DFT results

Task: estimate the HSE result for SnO (tin monoxide) (Cmc2_1, #36).
Answer: calculated bandgap 2.12 eV
As measured, SnO (P4/nmm) has a band gap of 0.7 eV (indirect, optical absorption).